Computed values

[r²SCAN+U] triclinic Hf2CrNaF11 [P-1]: saturation magnetic polarisation Js = 0.22 T
[HSE06] orthorhombic InLi2AsS4 [Imma]: calculated min. direct gap = 2.59 eV, calculated band gap with SOC = 1.86 eV
[r2SCAN] YPtAl11 [C2/m]: electronic density of states N(EF) with SO coupling = 0.44 per eV per atom, E_coh with spin-orbit coupling = 4.03 eV/atom
[r2SCAN] tetragonal PdTa2Hf2 [I4/mmm]: small-sphere absorption in water over the 400–700 nm range = 14 μm²/μm³, small-sphere absorption in water over the 700–1350 nm range = 4.8 μm²/μm³